Simulation summary

Task: estimate the HSE06-D3(BJ)//r2SCAN+rVV10 result for the reaction O-H* + Ge(OEt)4 → O-Ge(OEt)3* + EtOH (first ligand exchange) on (101)-oriented alpha-cristobalite SiO2 with a silanol number of 4.9 OH/nm2 (all single silanols) (1.63 nm² cell).
Answer: E_LUMO of the reacted slab vs. vacuum (any gas-phase product removed) -0.97 eV